First-principles data

Calculations on Ni2ZnGe2 (P-3m1) with r2SCAN yield a mean Bader basin volume V_Bader of Ni of 12.2 Å³, a mean Bader basin volume V_Bader of Zn of 12.3 Å³ and a mean Bader basin volume V_Bader of Ge of 16.0 Å³. With r2SCAN, we obtain for monoclinic Cu1 Pd4 Sn1 (C2/m) a mean Bader basin volume V_Bader of Pd of 16.1 Å³, a mean Bader basin volume V_Bader of Cu of 11.7 Å³ and a mean Bader basin volume V_Bader of Sn of 15.0 Å³. With r2SCAN+U+rVV10, we obtain for trigonal H4 Ni3 O9 Si2 (P31m) a mean Bader basin volume V_Bader of Ni of 8.7 Å³, a mean Bader basin volume V_Bader of H of 2.7 Å³, a mean Bader basin volume V_Bader of Si of 2.8 Å³ and a mean Bader basin volume V_Bader of O of 14.4 Å³. With r2SCAN, we obtain for hexagonal Au1 C2 Nb4 S1 (P-6m2) a mean Bader basin volume V_Bader of Nb of 12.5 Å³, a mean Bader basin volume V_Bader of Au of 23.7 Å³, a mean Bader basin volume V_Bader of C of 11.6 Å³ and a mean Bader basin volume V_Bader of S of 18.2 Å³. With r2SCAN+rVV10, we obtain for triclinic C3H3KN10O2 (P-1) a mean Bader basin volume V_Bader of K of 19.6 Å³, a mean Bader basin volume V_Bader of C of 6.4 Å³, a mean Bader basin volume V_Bader of O of 17.0 Å³, a mean Bader basin volume V_Bader of N of 12.9 Å³ and a mean Bader basin volume V_Bader of H of 2.1 Å³. With r2SCAN, we obtain for orthorhombic Sc1 Si4 Sr1 (Pbam) a mean Bader basin volume V_Bader of Sr of 19.0 Å³, a mean Bader basin volume V_Bader of Sc of 11.6 Å³ and a mean Bader basin volume V_Bader of Si of 22.7 Å³. Calculations on hexagonal Ga1 Nb1 Ru1 (P6_3/mmc) with r2SCAN yield a mean Bader basin volume V_Bader of Nb of 13.8 Å³, a mean Bader basin volume V_Bader of Ru of 18.1 Å³ and a mean Bader basin volume V_Bader of Ga of 13.4 Å³. Calculations on cubic Ba2 Lu1 O6 Ru1 (Fm-3m) with r2SCAN yield a mean Bader basin volume V_Bader of Ba of 22.0 Å³, a mean Bader basin volume V_Bader of Lu of 11.2 Å³, a mean Bader basin volume V_Bader of Ru of 9.6 Å³ and a mean Bader basin volume V_Bader of O of 12.9 Å³. With r2SCAN, we obtain for orthorhombic Ce1 Eu1 Ni2 Sn4 (Amm2) a mean Bader basin volume V_Bader of Ce of 23.2 Å³, a mean Bader basin volume V_Bader of Eu of 21.1 Å³, a mean Bader basin volume V_Bader of Ni of 16.8 Å³ and a mean Bader basin volume V_Bader of Sn of 27.0 Å³. With r2SCAN, we obtain for hexagonal Al1 Ga1 Pd2 Ti2 (P-6m2) a mean Bader basin volume V_Bader of Ti of 11.0 Å³, a mean Bader basin volume V_Bader of Pd of 22.7 Å³, a mean Bader basin volume V_Bader of Ga of 14.8 Å³ and a mean Bader basin volume V_Bader of Al of 9.6 Å³. Calculations on Sr2SmCu2TaO8 (P4/mmm) with r2SCAN+U yield a mean Bader basin volume V_Bader of Sr of 16.7 Å³, a mean Bader basin volume V_Bader of Sm of 14.4 Å³, a mean Bader basin volume V_Bader of Cu of 9.6 Å³, a mean Bader basin volume V_Bader of Ta of 8.6 Å³ and a mean Bader basin volume V_Bader of O of 12.8 Å³. Calculations on Ce4Pu3O12 (P-1) with r2SCAN+U yield a mean Bader basin volume V_Bader of Ce of 17.3 Å³, a mean Bader basin volume V_Bader of Pu of 17.3 Å³ and a mean Bader basin volume V_Bader of O of 14.5 Å³. Calculations on trigonal C6H15SSb (P31c) with r2SCAN+rVV10 yield a mean Bader basin volume V_Bader of C of 10.8 Å³, a mean Bader basin volume V_Bader of Sb of 18.7 Å³, a mean Bader basin volume V_Bader of H of 6.7 Å³ and a mean Bader basin volume V_Bader of S of 37.7 Å³. With r2SCAN, we obtain for orthorhombic Pt6 Rh5 Zn1 (Immm) a mean Bader basin volume V_Bader of Rh of 13.7 Å³, a mean Bader basin volume V_Bader of Pt of 16.0 Å³ and a mean Bader basin volume V_Bader of Zn of 9.8 Å³. Calculations on monoclinic Bi1 Cu1 Ge2 O6 (C2/c) with r2SCAN yield a mean Bader basin volume V_Bader of Bi of 18.3 Å³, a mean Bader basin volume V_Bader of Cu of 15.1 Å³, a mean Bader basin volume V_Bader of Ge of 8.0 Å³ and a mean Bader basin volume V_Bader of O of 14.8 Å³. Calculations on L21 Ni2TaGa with r2SCAN yield a mean Bader basin volume V_Bader of Ni of 12.8 Å³, a mean Bader basin volume V_Bader of Ta of 13.4 Å³ and a mean Bader basin volume V_Bader of Ga of 12.9 Å³.